Sc5RhPd2 in Pbam was studied in r2SCAN meta-GGA, where its E_f equals -0.7 eV atom⁻¹.

PtCu4Au in Immm was studied in r2SCAN meta-GGA, where its E_f equals -0.1 eV atom⁻¹.